DFT results

Formula, Space group, System, Theory, Remark, Result, observed
NbW3Se8, Pmm2, "neutral point defect Vac_Se (site 1 of 4), 24-atom cell, from the pure elements", SevenNet-0 (machine-learned potential), doubtful: it includes the strain energy of another functional's geometry, formation energy 2.88 eV, -
Na5LiC6(010), Imm2, 12.1 Å film, DFT (r2SCAN), -, surface energy 0.45 J/m2, -
2H-PbI2, P-3m1, "sheet, 4 layers", HSE06@PBE, -, ionization potential 6.55 eV, -
TiAg3, Pm-3m, -, DFT-LDA, -, magnetic moment 0.50 μB/atom, -
ZrO2, -, "(010) film, about 10 Å thick", AM05, -, electron affinity 3.73 eV, -
PdPt5Ge3(010), Amm2, 11.6 Å film, DFT (PBE), -, density of states within about 0.2 eV of the Fermi level 0.335 states/eV per atom, -
FeCoSi4, R-3m, "point defect Ga_Fe, 1 in 4", DFT (r2SCAN), -, density of states within about 0.4 eV of the Fermi level 0.384 states/eV per atom, -
LiBeAs(001), P4/nmm, 18.2 Å film, PBE0@PBE, -, computed smallest direct gap 2.416 eV, -
GeSiC(11-20), P3m1, 5.0 Å film, PET-OMAD-S (machine-learned potential), -, surface energy 1.10 J/m2, -
ordered NbAs0.5P0.5, Imm2, "point defect Ge_As, 20% Ge", DFT (PBE), doubtful, density of states within about 0.4 eV of the Fermi level 0.347 states/eV per atom, -
Ta2NbGe6, C222, -, DFT (PBEsol), -, formation energy -0.37 eV/atom, -
HfMgB4, Immm, -, DFT (r2SCAN), doubtful: it includes the strain energy of another functional's geometry, formation energy -0.58 eV/atom, -
TiSiO4 (titanium orthosilicate), F-43m, "point defect F_O, 6.25% F", DFT (PBEsol), -, lattice constant a 7.956 Å; mean distance from the doped site to its 2 nearest neighbours 1.851 Å; change in volume per atom 1.833 %, -
ordered Sn0.25Ge0.75O2, C2/m, -, HSE06@PBE, -, computed band gap 3.04 eV, -
Ta2O5 (tantalum pentoxide), Pmmn, -, DFT (PBE), doubtful: it includes the strain energy of another functional's geometry, formation energy -2.85 eV/atom, Ta2O5 (phase not stated): formation enthalpy -2090.9 kJ/mol (298 K)
graphite (carbon), P63/mmc, "neutral point defect Vac_C (site 2 of 2), 48-atom cell", SCC-DFTB+LJ (tight binding), "doubtful: the moment doesn't fit the electron count, so bands are partly filled on this k-mesh", net spin moment of the cell 1.869 μB; largest spin moment on one atom 0.502 μB, -